compound, symmetry, method, K0 [GPa]
Y5Ge2Sb2, Cmce, r²SCAN+rVV10, 69
monoclinic TiSeS, "P2_1/m, No. 11", r²SCAN+D4, 34
monoclinic Zr2TiSnO8, "P2, No. 3", DFT (r2SCAN), 188
Sm4Mg3Al, R-3m, DFT (r2SCAN), 44
tetragonal RbCuO, "I4/mmm, No. 139", DFT (r2SCAN), 31
orthorhombic LuSc2, "Cmcm, No. 63", r²SCAN+rVV10, 55
hexagonal Ti3Rh2Cd3, "P-62m, No. 189", DFT (r2SCAN), 131
triclinic Ba3Ti3O8, "P-1, No. 2", r²SCAN+U, 135